Calculated properties

[LDA] BaMg2AgSi in I4mm, (100) surface, 4.5 Å film: E_vac − E_F = 2.63 eV
[r2SCAN] tetragonal AuSnBi2 in No. 129, Sb at the Bi position (SbBi) (5-fold site), 1 out of 16: lattice parameter along the a axis = 3.996 Å, c = 14.54 Å, mean dopant-site bond length (CN = 5) = 3.037 Å, change in average atomic volume = -0.398 %
[r²SCAN+D3(BJ)-ATM] monoclinic Na5H4F (110) surface in No. 12, film 9.5 angstroms in thickness: computed bandgap energy = 3.35 eV
[HSE06] monoclinic TaPd7 in No. 12: D(E) averaged from about 0.4 eV below to about 0.4 eV above E_F = 0.311 states/eV per atom
[HSE06] Ca2PbBr6, isolated sheet: EA = 3.21 eV
[r2SCAN] orthorhombic LaInPo2 (010) surface in No. 38, film 8.9 angstroms in thickness: surface energy per unit area = 0.52 J/m2
[r2SCAN] monoclinic Sn4Hg2Se3Te3 in No. 6: volume = 31.3 A^3/atom
[r2SCAN] trigonal Hf2VN3 in No. 164 (remark: doubtful): D(E) averaged from about 0.2 eV below to about 0.2 eV above E_F = 0.475 states/eV per atom
[rVV10] AuF2 in Cmce, sheet, 2 layers (remark: doubtful: the k-mesh, or the interpolation on it, may be too coarse): D(E) averaged from about 0.2 eV below to about 0.2 eV above E_F = 0.468 states/eV per atom
[HSE06] trigonal NaLiBe2As2 in No. 164, neutral antisite As on the Be sublattice (AsBe), pure-element reservoirs, 54-atom supercell (remark: doubtful: it includes the strain energy of another functional's geometry): formation enthalpy = 2.77 eV
[SevenNet-0 (machine-learned potential)] monoclinic Ag4TiSiTe6 in No. 8: incompressibility = 39 GPa
[r2SCAN] orthorhombic WAlO4 in No. 65, Ta at the W position (TaW), 1 out of 4 (remark: doubtful: the cell's symmetry or starting geometry may have kept it from a lower structure): substitution energy = -2.88 eV
[rVV10] monoclinic SiS2 in No. 14, Zn at the Si position (ZnSi), 1 out of 12: substitution energy = 2.71 eV
[TM] tetragonal Mg5Y (101) surface in No. 123, film 6.7 angstroms in thickness (remark: doubtful): D(E) averaged from about 0.2 eV below to about 0.2 eV above E_F = 0.947 states/eV per atom
[PBEsol] Ag2HfS2Te in C2/m: hole effective mass (harmonic mean over directions) = 0.304 m₀
[vdW-DF3-opt2] trigonal Hf6CN2 (11-20) surface in No. 162, film 11.1 angstroms in thickness: E_vac − E_F = 3.63 eV